Within ωB97M-V/SMD//B3LYP-D4, the second transition state in the aqueous oxidation of the Si-As bond of SiH2(OH)-AsH2 (a cluster model of arsenic-doped silicon) by H2O2 with HCl (3 further explicit waters, etchant at 1 mol/L, its parts already together, multistep oxidation; at this point: H transfer) is found to have a Si-As WBO (bond to leaving group) of 0.95, a partial charge on the central Si from IAO population analysis of 0.90 e and a q_IAO(leaving As) of -0.09 e.